First-principles data

* 4H-SiC (P63mc), Al on Si's site next to Be on Si's site, 4H polytype, charge -1, spin 1, on the hexagonal site of Si and the hexagonal site of Si, about C1 symmetry, nucleus: Si with 4 C at 1.86 to 1.90 Å, 1.86 Å from the atom with the most spin: DD-PBE0 on HSE06 geometries (remark: the ground state is unsure; the isotropic part lacks core polarization) Si-29 contact hyperfine constant 11.7 MHz, axial spin-dipolar term b of the ²⁹Si A-tensor (A∥ = a_iso + 2b) -0.60 MHz